Computed values

Calculations on an H atom (of a hydroxyl; nearest O at 0.982 and 1.72 Å; its O has Ga at 1.96 Å (which has 5 O), Ga at 1.99 Å (5 O)) at interstitial H (charge -1; as a hydroxyl; nearest metals Ga at 2.6 Å, Zn at 2.6 Å, Ga at 2.7 Å, Zn at 2.7 Å and In at 3.0 Å) in melt-quenched amorphous InGaZnO4 (quench rate 270 K/ps) with LAK on r2SCAN geometries (remark: such values missed their lab check, which had only other elements; a learned potential made the glass; it may ionize in a larger cell; metals trap two of the electrons, and in HSE06 such forms are almost never as stable as charge +1; includes a lasting rearrangement of the glass) yield a quadrupole coupling C_Q of ²H of 0.235 MHz and a field-gradient asymmetry η of 0.01. With LAK on r2SCAN geometries, we obtain for an H atom (neighbours In at 1.88 Å (which has 5 O), In at 2.00 Å (5 O), In at 2.25 Å (5 O); nearest O at 2.64 and 2.73 Å) at an O vacancy holding two H (charge +2; as one H on metal and a hydroxyl; the missing O was bonded to 3 In; nearest metals In at 1.8 Å, In at 2.2 Å, In at 2.3 Å, In at 3.7 Å and In at 3.7 Å) in amorphous indium gallium oxide with an atomic In:Ga ratio of 3:1 (remark: such values missed their lab check, which had only other elements; a learned potential made the glass; the sign means little, as η is near 1) a quadrupole coupling C_Q of ²H of 0.043 MHz and a field-gradient asymmetry η of 0.89.